DFT results

At the rVV10 level, substitutional Bi on the Ti site (next to 3 S and 3 Se) in Ti₂Pt₃S₅Se₅ [P1] (1/4 substitution) shows an electronic DOS in a window of about ±0.4 eV centered on the Fermi energy of 0.248 states/eV per atom.
At the r2SCAN meta-GGA level, a neutral O-site vacancy (6-fold site) in Sr₂MgRhO₆ [I4/m] (supercell size: 30 atoms) (remark: not the ground state; doubtful) shows an electronic DOS in a window of about ±0.4 eV centered on the Fermi energy of 0.288 states/eV per atom, a spin polarisation in the vicinity of the Fermi level of -84.45 % and a net spin magnetic moment per cell of 7 μB.
At the MGGAC level, La₆GeTe₅ [C2/m] shows an electronic DOS in a window of about ±0.4 eV centered on the Fermi energy of 0.520 states/eV per atom.
According to HSE06 hybrid DFT, Pt₄SSe₆Te [Cm] (remark: doubtful) has an electronic DOS in a window of about ±0.4 eV centered on the Fermi energy of 0.126 states/eV per atom.
At the MS-B86bl level, ordered In₂Te₀.₅S₀.₅ [C2/m] shows an electronic DOS in a window of about ±0.4 eV centered on the Fermi energy of 0.316 states/eV per atom.
According to r2SCAN+SOC, ThSi2-type yttrium disilicide [I4₁/amd] has an electronic DOS in a window of about ±0.4 eV centered on the Fermi energy of 0.424 states/eV per atom.
At the DFT (PBEsol) level, substitutional Sn on the Hf site (site 3 of 5) in Hf₄InN [P2/m] (Sn doping level: 12.5%) (remark: doubtful: the average over energy may be far from the value at the Fermi level itself, and can even change the other way) shows an electronic DOS in a window of about ±0.4 eV centered on the Fermi energy of 0.564 states/eV per atom.
According to DFT (PBEsol), substitutional Hf on the Sr site in SrRuO₃ (monostrontium ruthenate) [I4/mcm] (1/8 substitution) has an electronic DOS in a window of about ±0.4 eV centered on the Fermi energy of 0.577 states/eV per atom, a spin polarisation in the vicinity of the Fermi level of -26.61 %, a net spin magnetic moment per cell of 11.66 μB and a highest spin magnetic moment among all atomic sites of 0.874 μB.
At the r2SCAN+SOC level, a neutral Hf-site vacancy in HfPt₆Ag [P4/mmm] (supercell size: 32 atoms) shows an electronic DOS in a window of about ±0.4 eV centered on the Fermi energy of 0.839 states/eV per atom.
At the DFT (PBEsol) level, CaPt₄Ge₂ [P4₂/mnm] shows an electronic DOS in a window of about ±0.4 eV centered on the Fermi energy of 0.422 states/eV per atom, a GH of 48.44 GPa, a Young's modulus E in the Hill approximation of 132.9 GPa, an elastic stiffness coefficient c11 of 214.8 GPa, an elastic stiffness coefficient c12 of 157.3 GPa and an elastic stiffness coefficient c13 of 140.5 GPa.
At the DFT (PBEsol) level, substitutional Ti on the Co site in C15 NbCo₂ (1/16 substitution) (remark: doubtful: the average over energy may be far from the value at the Fermi level itself, and can even change the other way) shows an electronic DOS in a window of about ±0.4 eV centered on the Fermi energy of 1.444 states/eV per atom.
According to HSE06 hybrid DFT, substitutional Mg on the Pt site in PtCoO₂ [R3̄m] (1/7 substitution) has an electronic DOS in a window of about ±0.4 eV centered on the Fermi energy of 0.070 states/eV per atom.
At the r2SCAN meta-GGA level, a neutral Cu antisite on the Mn site in Mn₂CuGe [P4/mmm] (supercell size: 32 atoms) shows an electronic DOS in a window of about ±0.4 eV centered on the Fermi energy of 0.618 states/eV per atom, a spin polarisation in the vicinity of the Fermi level of -29.13 %, a net spin magnetic moment per cell of 50.17 μB and a highest spin magnetic moment among all atomic sites of 3.677 μB.
At the r2SCAN+SOC level, substitutional Ga on the Al site (site 6 of 7) in Ti₄ZnAl₁₁ [P4mm] (Ga doping level: 2.27%) shows an electronic DOS in a window of about ±0.4 eV centered on the Fermi energy of 0.332 states/eV per atom.
At the TPSS level, SnGePbSi₅ [Cm] shows an electronic DOS in a window of about ±0.4 eV centered on the Fermi energy of 0.083 states/eV per atom.
At the r2SCAN+SOC level, substitutional Ag on the Cu site (site 3 of 5) in Pt₇Cu₅ [P4mm] (Ag doping level: 10%) shows an electronic DOS in a window of about ±0.4 eV centered on the Fermi energy of 0.919 states/eV per atom.
At the SOGGA level, Hf substituting for Sc in ScGaAl [P-6m2] (1 in 12) shows an electronic DOS in a window of about ±0.4 eV centered on the Fermi energy of 0.352 states/eV per atom.
At the r2SCAN+D3(BJ) level, Nb₇S₁₂ [C2/m] shows an electronic DOS in a window of about ±0.4 eV centered on the Fermi energy of 0.520 states/eV per atom.
According to r2SCAN+SOC, a neutral Ti antisite on the Mo site in TiTaMo₂Co₁₂ [P6̄m2] (supercell size: 48 atoms) has an electronic DOS in a window of about ±0.4 eV centered on the Fermi energy of 0.882 states/eV per atom.
According to MS-B86bl, Ba3Al5 [P63/mmc] has an electronic DOS in a window of about ±0.4 eV centered on the Fermi energy of 0.432 states/eV per atom.
At the HSE06 hybrid DFT level, substitutional Pb on the In site in Ti₄InN [P2₁/m] (1/4 substitution) shows an electronic DOS in a window of about ±0.4 eV centered on the Fermi energy of 0.570 states/eV per atom.
At the DFT (PBEsol) level, IrPd₃In₄ [P4/mmm] shows an electronic DOS in a window of about ±0.4 eV centered on the Fermi energy of 0.345 states/eV per atom.
At the HSE12s level, Hf₂NbPd₉ [P4/mmm] shows an electronic DOS in a window of about ±0.4 eV centered on the Fermi energy of 0.587 states/eV per atom.
At the r2SCAN+SOC level, Cl substituting for O in Rb2AcOsO6 [Fm-3m] (4.17% Cl) shows an electronic DOS in a window of about ±0.4 eV centered on the Fermi energy of 0.449 states/eV per atom.
According to WC, Ta4Nb3 [C2/m] has an electronic DOS in a window of about ±0.4 eV centered on the Fermi energy of 1.357 states/eV per atom.
At the HSE06 hybrid DFT level, a neutral Sc-on-Zr antisite (next to 5 Mg, 1 Sc and 6 Zr) in Mg3ScZr2 [C2/m] (36-atom cell) shows an electronic DOS in a window of about ±0.4 eV centered on the Fermi energy of 0.742 states/eV per atom.
At the HSE06 hybrid DFT level, delta-Al₃Ni₂ [P3̄m1] shows an electronic DOS in a window of about ±0.4 eV centered on the Fermi energy of 0.216 states/eV per atom.
According to r2SCAN meta-GGA, Au₈Cu [I4/mmm] has an electronic DOS in a window of about ±0.4 eV centered on the Fermi energy of 0.268 states/eV per atom.
According to DFT (PBEsol), substitutional Pd on the Co site in Mn₆IrCo [P6̄m2] (1/6 substitution) has an electronic DOS in a window of about ±0.4 eV centered on the Fermi energy of 1.068 states/eV per atom.
At the r2SCAN+SOC level, substitutional Sb on the Al site in Ti₂AlC MAX phase [P6₃/mmc] (1/8 substitution) shows an electronic DOS in a window of about ±0.4 eV centered on the Fermi energy of 0.359 states/eV per atom.
According to DFT-LDA, substitutional S on the Se site (next to 4 Cr) in MgCr₅Se₈ [I4̄m2] (1/16 substitution) has an electronic DOS in a window of about ±0.4 eV centered on the Fermi energy of 0.318 states/eV per atom, a spin polarisation in the vicinity of the Fermi level of 97.37 %, a net spin magnetic moment per cell of 32 μB and a highest spin magnetic moment among all atomic sites of 3.612 μB.
At the r2SCAN meta-GGA level, substitutional Y on the La site in LaZnAl [P4/nmm] (Y doping level: 25%) shows an electronic DOS in a window of about ±0.4 eV centered on the Fermi energy of 0.738 states/eV per atom.